Computed values

When ordered CuTe0.5Se0.5 (P-6m2) is calculated with GGA-PBE, the computed band gap Eg is 0.0 eV.

When Tl2CrI6O18 (R-3) is calculated with r²SCAN, the magnetic moment per atom is 0.1 μB/atom.